Computed values

TlRbGe2Te3 (P213, #198) by hybrid DFT (HSE06) → computed Eg 1.70 eV